Sn_As in In6P5As [No. 6] (1/4 substitution) was studied in DFT-r2SCAN, where its theoretical largest energy gap near the Fermi level equals 0.446 eV and its theoretical E_gap (HOMO-LUMO) equals 0.000 eV.
Within HISS, Al_Fe in Zr-Fe-Co compound ZrFeCo4 [No. 216] (1/4 substitution) is found to have a density of states within about 0.4 eV of the Fermi energy of 0.344 states/eV per atom, an electron spin polarization in an energy window around EF of -12.87 %, a total spin magnetic moment of the cell of 33.95 Bohr magnetons and a largest local magnetic moment (spin contribution) of 3.384 Bohr magnetons.
Within DFT-r2SCAN, ZnCd5S3Se3 [No. 146] is found to have a theoretical largest energy gap near the Fermi level of 1.204 eV and a theoretical E_gap (HOMO-LUMO) of 1.204 eV.
Within DFT (LDA), neutral Va_Cl in magnesium indium vanadium chloride (MgInVCl6) [No. 149] (pure-element reservoirs, 27-atom supercell) (remark: doubtful: it includes the strain energy of another functional's geometry) is found to have a formation energy of 2.79 eV.
CsGaBr4 (cesium tetrabromogallate) [No. 62] was studied in PET-MAD-S 1.6 (machine-learned potential), where its atomic volume equals 38.7 Å^3/atom.
Within r²SCAN+D3(BJ)-ATM, the (110) surface plane of yttrium tungsten carbide (YWC2) [No. 62] (7.2-Å-thick slab) is found to have a WF of 3.77 eV.
tantalum niobium germanide (TaNb2Ge6) [No. 21] was studied in DFT-HSE06, where its density of states within about 0.2 eV of the Fermi energy equals 0.344 states/eV per atom.
The (101) surface plane of Nb-Cr-Fe compound Nb5Cr4Fe [No. 123] (9.0-Å-thick slab) was studied in r²SCAN+rVV10, where its net spin moment equals 0.70 μB/atom.